Computed values

According to r2SCAN, a Ga atom (bonded to 4 O; 3.28 Å from the defect) at interstitial H (charge -1; as H on metal; nearest metals Zn at 1.6 Å, Zn at 1.8 Å, Ga at 2.9 Å, Zn at 3.2 Å and Zn at 3.3 Å) in a-Ga-Zn-O (cation ratio Ga:Zn = 1:1) (remark: not checked against measurements; a learned potential made the glass; usually not the lowest form at this charge; without the cell's charged background, about 0.2 eV higher per unit of positive charge; with the core hole its sign may differ) has a Ga 1s binding energy shift without final-state effects, relative to the Ga average in the defect-free film of -0.10 eV and an initial-state ΔBE(Ga 1s) vs. the same atom without the defect of -0.03 eV.
According to r2SCAN, a Ga atom (neighbours O at 1.85, 1.92, 1.92, 1.97 and 2.22 Å; nearest metal Ga at 2.95 Å; 3.56 Å from the defect) at an O vacancy (charge +2; the missing O was bonded to 3 Ga; nearest metals Ga at 1.6 Å, Ga at 2.1 Å, Ga at 2.2 Å, Ga at 3.1 Å and Ga at 3.3 Å) in Ga2O3 (amorphous) (remark: not checked against measurements; a learned potential made the glass; includes a lasting rearrangement of the glass; without the cell's charged background, about 0.2 eV higher per unit of positive charge; with the core hole its sign may differ) has a Ga 1s binding energy shift without final-state effects, relative to the Ga average in the defect-free film of 0.32 eV and an initial-state ΔBE(Ga 1s) vs. the same atom without the defect of 0.43 eV.
At the r2SCAN level, a Ga atom (bonded to 5 O; 3.33 Å from the defect) at an O vacancy (charge +2; the missing O was bonded to 1 In and 2 Ga; nearest metals Ga at 2.2 Å, Ga at 2.4 Å, Ga at 2.8 Å, Ga at 2.8 Å and In at 2.9 Å) in amorphous In-Ga oxide (In:Ga = 1:5) (remark: not checked against measurements; a learned potential made the glass; without the cell's charged background, about 0.2 eV higher per unit of positive charge; with the core hole its sign may differ) shows a Ga 1s binding energy shift without final-state effects, relative to the Ga average in the defect-free film of -0.35 eV and an initial-state ΔBE(Ga 1s) vs. the same atom without the defect of 0.15 eV.
At the r2SCAN level, a Ga atom (bonded to 3 O and 1 H; to 4 O without the defect; 1.76 Å from the defect) at an O vacancy holding one H (charge +1; as H on metal; the missing O was bonded to 1 In and 2 Ga; nearest metals Ga at 1.8 Å, Ga at 1.9 Å, In at 2.4 Å, Ga at 3.2 Å and Ga at 3.5 Å) in non-crystalline In–Ga–Zn oxide with [In]:[Ga]:[Zn] = 1:4:1 (remark: not checked against measurements; a learned potential made the glass; without the cell's charged background, about 0.2 eV higher per unit of positive charge; with the core hole its sign may differ) shows a Ga 1s binding energy shift without final-state effects, relative to the Ga average in the defect-free film of 0.67 eV and an initial-state ΔBE(Ga 1s) vs. the same atom without the defect of 0.72 eV.